DFT results

tetragonal Ca1 Rh1 Si3 (I4mm, tetragonal) | DFT (PBEsol) | lowest optical phonon at the zone centre (negative if imaginary): 148.5 cm⁻¹ | resistivity from phonons at 300 K (in the basal plane): 32.26 μΩ cm | resistivity from phonons at 300 K (along c): 26.23 μΩ cm | electron-phonon coupling constant λ: 0.549 | electrons' mean free path at 300 K: 5.620 nm
GaBr2I (C2/m), at 1 GPa | DFT-LDA | lowest optical phonon at the zone centre (negative if imaginary): 20.12 cm⁻¹